AgIn3 [P-6m2], (11-20) surface, 8.1 Å film; r²SCAN+D3(BJ); theoretical energy gap: 0.0 eV
TaOsSb, thin (110)-oriented layer, ca. 13 Å thick, in the ordered crystal's own setting; HISS+SOC; theoretical energy gap: 0.3 eV
Hf2W2C3 [P-1, #2]; r²SCAN; theoretical energy gap: 0.0 eV
nickel disulfide(100) surface [Pnnm, #58], slab thickness = 13.6 Å; HSE; theoretical energy gap: 0.0 eV [experiment: bulk NiS2 (Pa-3): band gap 0.27 eV]
ordered GaSb0.5As0.5 [Cmmm, #65]; TPSSh; theoretical energy gap: 0.6 eV [experiment: GaSb0.5As0.5 (alloy, F-43m): band gap 0.81 eV]
LuInSe2 [Cm, #8]; r²SCANh; theoretical energy gap: 1.2 eV
CoNi3(10-10) surface [R-3m, #166], slab thickness = 4.2 Å; HSE; theoretical energy gap: 0.0 eV
KHfO3 [C2/m, #12]; GGA-PBEsol; theoretical energy gap: 3.7 eV
ordered GaP0.75Sb0.25(100) surface [I-42m, #121], slab thickness = 11.2 Å; HSE; theoretical energy gap: 0.4 eV
PdRh2PtAg2 [C2/m]; r²SCAN; theoretical energy gap: 0.0 eV
Fe2P2O7 [C2/m]; GGA-PBEsol; theoretical energy gap: 0.3 eV
Cr3C(001) surface [Pnma, #62], slab thickness = 4.5 Å; r²SCAN; theoretical energy gap: 0.0 eV